Computed values

At the GGA-PBEsol level, orthorhombic Ba2Lu2CuAgS6 (space group Amm2) shows a calculated bandgap of 1.17 eV. According to r²SCAN, the tetragonal Ta5Nb4Pd (110) surface (space group P4/mmm) (9.3 Å slab) has a calculated bandgap of 0.00 eV. At the r²SCAN level, the (110) surface of ZrTi4Co (space group P4/mmm) (4.2 Å film) shows a calculated bandgap of 0.00 eV. At the GGA-PBEsol level, the tetragonal ordered Ge0.6Si0.4 (001) surface (space group I41/amd) (20.9-Å-thick slab passivated with hydrogen) shows a calculated bandgap of 0.56 eV. Experiment gives Ge0.6Si0.4 (alloy, amorphous) an optical gap of 1.41 eV (film, hydrogenated alloy). At the HSE level, tetragonal Sr4CaCdAl14 (space group I-42m) shows a calculated bandgap of 0.00 eV. According to HSE, the tetragonal RhAu8 (100) surface (space group I4/mmm) (8.6 Å slab) has a calculated bandgap of 0.00 eV. According to r²SCAN, a (100) film of Fe3Pt (about 7 Å thick) has a calculated bandgap of 0.00 eV. According to HSE, the (10-11) face of rhombohedral potassium trifluorostannate(II) (space group R-3) (21.4 Å slab) has a calculated bandgap of 4.69 eV. At the r²SCAN level, the (311) surface of Po (space group Pm-3m) (8.0 Å film) shows a calculated bandgap of 0.00 eV. Experimentally, bulk Po (Pm-3m) has a band gap of 0 eV (metallic, no gap). At the HSE level, the tetragonal TiNb2Ga2 (101) surface (space group P4/mbm) (12.4 Å slab) shows a calculated bandgap of 0.00 eV. At the r2SCAN+SOC level, cubic Fr2TlRhF6 (space group Fm-3m) shows a calculated bandgap of 2.28 eV. According to HSE, the (001) surface of Zr3Cu4Al2 (space group C2/m) (14.1 Å film) has a calculated bandgap of 0.00 eV.